Task: estimate the r2SCAN+rVV10 result for a surface O atom (bonded to Si, and to Mg of the adsorbate; accepting an H bond from O; 0.2 Å below the adsorbate-free surface's top heavy atom) beside the adsorbed product of the step O-H* + O-Mg(C5H5)* → (O)2Mg* + CpH (earlier: MgCp2 binds at O-H and loses Cp as CpH) on amorphous SiO2 with 4.1 OH per nm² (coverage 0.69 per nm²) (remark: one small patch, and a learned potential made the glass; the surface is metastable, as it has a lower form; the product may have lower forms).
Answer: r(O-Si) 1.58 Å, O–Mg(ads) bond length 1.96 Å and accepted H-bond length (H···acceptor, O donor) 1.91 Å